{"formula": "single W adatom on the Ru_0.75Ta_0.25 top layer of Ru(0001)", "xc": "DFT (PBEsol)", "remark": "not checked against measurements; the added element's arrangement is assumed", "lowest hopping diffusion barrier [eV]": 1.700}
{"formula": "Ni/Ni(2 ML)/Cu(100) (single adatom, pseudomorphic film)", "xc": "RPBE", "remark": "not checked against measurements; the added element's arrangement is assumed", "lowest hopping diffusion barrier [eV]": 0.714, "surface exchange barrier [eV]": 0.670}
{"formula": "single gold atom on the (110) face of molybdenum", "xc": "DFT (PBEsol)", "remark": "the same calculation in r2SCAN+rVV10 missed its lab check on barriers", "lowest hopping diffusion barrier [eV]": 0.236}